{"formula": "an N dangling bond (backed by two Ga and one Al) with added H near the interface of Si3N4 on the polar faces of Al0.25Ga0.75N", "case": "1.0 Å into the Al0.25Ga0.75N from interface 2, the N face, (000-1), of Al0.25Ga0.75N against Si3N4", "xc": "hybrid DFT (HSE06)", "remark": "one site in one model; the defect moves or rebonds away from this site; a lower structure may be missing; a form with H as a separate proton is probably lower; not checked against measurements", "H binding energy (positive if bound) relative to interstitial H 5.8 Å into Al0.25Ga0.75N, Fermi level at the Al0.25Ga0.75N VBM [eV]": -1.91}